We ran PBEsol on HSE06 geometries on Pt replacing Al (PtAl) in aluminium nitride (charge -1, spin 1, about Cs symmetry, nucleus: N with 4 Al at 1.90 to 1.91 Å, 3.05 Å from the atom with the most spin) (remark: the sign means little, as η is near 1) and found that its e²Qq/h (¹⁴N) is -0.14 MHz.
We ran r2SCAN on HSE06 geometries on Cd on Si's site in β-Si3N4 (space group P63/m) (charge -1, spin 1/2, about Cs symmetry, nucleus: N with 3 Si at 1.74 to 1.77 Å, 2.87 Å from the atom with the most spin, mean of 2 alike) and found that its e²Qq/h (¹⁴N) is -1.62 MHz and its ∫(ρ↑ − ρ↓) dV over the atom's Voronoi cell is 0.072 electrons.